Calculated properties

compound  symmetry  system  method  result
GeSiO4  P21, no. 4  +0.8% uniaxial strain along [001]  PBEsol  average volume per atom 15 Å3/atom
Sr2ZrTiO6  P4/mmm, no. 123  at 5 GPa  PET-OMat-S (machine-learned potential)  average volume per atom 13 Å3/atom
WC-type MoP  -  -  optB88-vdW  E_form -0.6 eV/atom
ZrPdPb2  P4/nmm, no. 129  -  PBEsol  average volume per atom 22 Å3/atom
HfNbTi2Si4  Pmmm, no. 47  at 6 GPa  r2SCAN  lattice constant a 3.603 Å; b-axis length 4.399 Å; c-axis lattice parameter 7.528 Å; mass density 6.673 g/cc; mean nearest-neighbor separation 2.578 Å; min. Nb–1NN distance 2.655 Å
FePt3Ni2  P2/m, no. 10  -1.6% biaxial strain in the (001) plane  EAM (force field)  average volume per atom 12 Å3/atom
Ge2TeSe  Pmc21, no. 26  -  rVV10  first-shell Ge bond distance (max.) 2.847 Å
In10GaSn  C2, no. 5  -  PBE  lattice constant a 11.54 Å; b-axis length 5.754 Å; c-axis lattice parameter 10.24 Å; mass density 6.849 g/cc; mean nearest-neighbor separation 3.309 Å; cell angle beta (conventional cell) 107.6 degrees